With DFT (r2SCAN), we obtain for a selenium substitutional on oxygen (Se_O) (site 1 of 8) in HfNb2TiO8 (space group Pm, #6) (sublattice concentration 1/16) (remark: doubtful: the average over energy may be far from the value at the Fermi level itself, and can even change the other way) a density of states within about 0.4 eV of the Fermi level of 0.269 states/eV per atom.